Calculated properties

DFT-r2SCAN gives SrWO3 in Imma (remark: doubtful) a DOS within ~0.4 eV of EF of 0.335 states/eV per atom. DFT-r2SCAN predicts that a neutral Ni antisite on the Pt site (Ni_{Pt}) in PtNi₅Al₆ in P4/mmm (48-atom supercell) has a DOS within ~0.4 eV of EF of 0.412 states/eV per atom. DFT-PBEsol gives a Cr atom occupying a Ga lattice site (Cr_{Ga}) in Mn₂CoGa in F4̄3m (1 of 8 replaced) (remark: doubtful) a DOS within ~0.4 eV of EF of 0.627 states/eV per atom, a DOS spin polarization near EF of 54.66 %, a M_tot per cell of 19 μB and a largest on-site spin moment of 2.962 μB. DFT-r2SCAN predicts that TiRh₄Zn₂Al in P4/mmm has a DOS within ~0.4 eV of EF of 0.240 states/eV per atom. BEEF-vdW predicts that Ru₂CuO₆ in P4₂/mnm has a DOS within ~0.4 eV of EF of 0.610 states/eV per atom. DFT-HSE06 gives HfRhAs in Pnma a DOS within ~0.4 eV of EF of 0.137 states/eV per atom. DFT-r2SCAN predicts that a La atom occupying a Hf lattice site (La_{Hf}) in Hf₃Zn₃N in Fd3̄m (1 of 12 replaced) has a DOS within ~0.4 eV of EF of 0.546 states/eV per atom. DFT (LDA) predicts that a Ti atom occupying a Zr lattice site (Ti_{Zr}) in ZrFe₂ in I4₁/amd (biaxial ε∥ = -1.5% on (001), doping level 1/8) (remark: doubtful) has a DOS within ~0.4 eV of EF of 0.921 states/eV per atom, a DOS spin polarization near EF of -15.74 %, a M_tot per cell of 24.63 μB and a largest on-site spin moment of 1.855 μB. v2-sregTM predicts that a neutral missing Pd atom (v_{Pd}) in Pd₄Ni₅ in I4/mmm (27-atom supercell) has a DOS within ~0.4 eV of EF of 1.086 states/eV per atom, a DOS spin polarization near EF of -64.07 %, a M_tot per cell of 15.79 μB and a largest on-site spin moment of 0.905 μB. DFT-PBEsol gives an In atom occupying a Nb lattice site (In_{Nb}) in hexagonal niobium diboride (1 of 8 replaced) a DOS within ~0.4 eV of EF of 0.345 states/eV per atom. DFT-r2SCAN gives Y₂Ni₂Al in Immm a DOS within ~0.4 eV of EF of 0.726 states/eV per atom. DFT-HSE06 predicts that a Ni atom occupying a Cr lattice site (Ni_{Cr}) (site 2 of 3) in Cr₅B₆ in Cmmm (1 of 20 replaced) has a DOS within ~0.4 eV of EF of 0.372 states/eV per atom. DFT-HSE06 predicts that an In atom occupying a Ge lattice site (In_{Ge}) in Sc₂CoAl₄Ge₂ in I4/mmm (1 of 8 replaced) has a DOS within ~0.4 eV of EF of 0.236 states/eV per atom. WC predicts that Ag₆BiAsO₈ in R3 has a DOS within ~0.4 eV of EF of 0.422 states/eV per atom. DFT-r2SCAN gives a neutral Nb vacancy (next to 4 Nb and 4 W) in Nb5W in Cmmm (24-atom cell) a DOS within ~0.4 eV of EF of 1.133 states/eV per atom. r2SCAN+SOC predicts that an Al atom occupying a Sn lattice site (Al_{Sn}) in La₄Ag₃Sn in I4/mmm (1 of 4 replaced) has a DOS within ~0.4 eV of EF of 0.967 states/eV per atom. DFT-PBEsol predicts that a neutral Al antisite on the Fe site (Al_{Fe}) (next to 4 Al, 3 Co and 7 Fe) in Fe₄CoAl₂ in R3̄m (28-atom supercell) has a DOS within ~0.4 eV of EF of 0.817 states/eV per atom, a DOS spin polarization near EF of 7.29 %, a M_tot per cell of 28.92 μB and a largest on-site spin moment of 2.170 μB. DFT-PBEsol gives a neutral He interstitial in Fe2AlGe in Pm-3m (32-atom cell) a DOS within ~0.4 eV of EF of 0.793 states/eV per atom. DFT-r2SCAN predicts that a neutral Ni interstitial in LaPtNiAl in R3m (32-atom cell) has a DOS within ~0.4 eV of EF of 0.564 states/eV per atom. OFR2 gives a Cu atom occupying an Ir lattice site (Cu_{Ir}) in V₆IrNi in Pm3̄ (1 of 4 replaced) a DOS within ~0.4 eV of EF of 1.110 states/eV per atom. DFT-PBEsol gives L21 Co₂MnGa a DOS within ~0.4 eV of EF of 0.711 states/eV per atom, a DOS spin polarization near EF of 59.44 % and a largest on-site spin moment of 2.641 μB. Measurements on it find an ordered moment of 3 μB (L21, for Mn). TM gives a Ru atom occupying an In lattice site (Ru_{In}) in fluorite-type PtIn₂ (1 of 16 replaced) a DOS within ~0.4 eV of EF of 0.430 states/eV per atom. HSE12s predicts that an Au atom occupying a W lattice site (Au_{W}) in hexagonal tungsten carbide (1 of 18 replaced) has a DOS within ~0.4 eV of EF of 0.154 states/eV per atom. DFT-PBEsol gives a neutral missing Pt atom (v_{Pt}) (4-fold site) in CaPt₂AlSi in P4/nmm (30-atom supercell) a DOS within ~0.4 eV of EF of 0.498 states/eV per atom.